{"formula": "CuGaSi2As4", "sg": "#112", "xc": "HSE06", "mean atomic volume [Å^3/atom]": 21}